## cubic RhRuZn2 [No. 225]
MACE-MPA-0 (machine-learned potential) results
compression modulus: 150 GPa